harmonic transition-state theory on r²SCAN+rVV10//rev-vdW-DF2 gives the decomposition of CH3OH* into CH2OH* and H* over Ru(0001) with MeCp preadsorbed at 1.9 × 10¹⁴ cm⁻² (slab area 1.59 × 10⁻¹⁴ cm² per cell) (remark: the same calculation in rev-vdW-DF2 missed its lab check on clean surfaces' barriers; any barrier to entering the layer is left out) a log10 of the reactive sticking probability at 300 °C, assuming no blocking by the layer of -2.5.

harmonic transition-state theory on r²SCAN+rVV10//rev-vdW-DF2 predicts that the breakup of surface-bound (CH3)2NNH2 into adsorbed N(CH3)2 and NH2 fragments on the (111) face of iridium already carrying 2.9 CH2CHCH2 per square nanometer (slab area 1.03 × 10⁻¹⁴ cm² per cell) (remark: the same calculation in rev-vdW-DF2 missed its lab check on clean surfaces' barriers; the layer rearranges into a higher form than its reference, and a lower one may exist; any barrier to entering the layer is left out; may be too fast, as any rise to the separated fragments isn't counted) has a log10 of the reactive sticking probability at 300 °C, assuming no blocking by the layer of 0.0.

harmonic transition-state theory on RPBE//rev-vdW-DF2 predicts that HCOOH* dissociation to COOH* + H* on (CH3)3CN/Mo(321) with 3.0 (CH3)3CN species/nm² (slab area 1.67 × 10⁻¹⁴ cm² per cell) (remark: the layer has a lower arrangement that the search missed; counts from the reactant's rearranged layer; the search may have missed a lower arrangement of the layer; any barrier to entering the layer is left out) has a log10 of the reactive sticking probability at 300 °C, assuming no blocking by the layer of -5.9.

harmonic transition-state theory on RPBE//rev-vdW-DF2 predicts that RhCl(CO)2* → RhCl(CO)* + CO* on Rh(211) precovered with 11.2 H atoms/nm² (slab area 1.07 × 10⁻¹⁴ cm² per cell) (remark: the barrier may be too high, as the path starts above the reactants' lowest state; any barrier to entering the layer is left out; may be too fast, as any rise to the separated fragments isn't counted) has a log10 of the reactive sticking probability at 300 °C, assuming no blocking by the layer of 0.0.